r2SCAN+rVV10 gives Br3CuH8N2 (space group Pnma, no. 62) a formation energy of -0.54 eV/atom.
r2SCAN gives Ca3Mg3CuTl2 (space group P-62m) a formation energy of -0.28 eV/atom.
r2SCAN gives AgO5TeV (space group P2_1/c, no. 14) a formation energy of -1.56 eV/atom.
r2SCAN+D4 predicts that AlGeTe3 (space group P-31m, no. 162) has a formation energy of -0.30 eV/atom.
r2SCAN predicts that AlGaInLu (space group Pmmm, no. 47) has a formation energy of -0.41 eV/atom.
r2SCAN gives NbPO5 (niobium oxyphosphate) (space group P1, no. 1) a formation energy of -2.65 eV/atom.
r2SCAN+rVV10 gives Ba2Cd2Mg (space group Immm, no. 71) a formation energy of -0.26 eV/atom.
PBE gives BaPd2Te2 (space group I4/mmm) a formation energy of -0.83 eV/atom.
r2SCAN+rVV10 gives AsBa2Cl (space group P3m1, no. 156) a formation energy of -2.00 eV/atom.
r2SCAN+rVV10 gives K2SSc2Se3 (space group Pm, no. 6) a formation energy of -1.93 eV/atom.
r2SCAN+rVV10 gives TaBO4 (tantalum borate) (space group I4_1/amd, no. 141) a formation energy of -2.99 eV/atom.
r2SCAN+D4 predicts that NbSeCl3 (space group P2/c) has a formation energy of -1.40 eV/atom.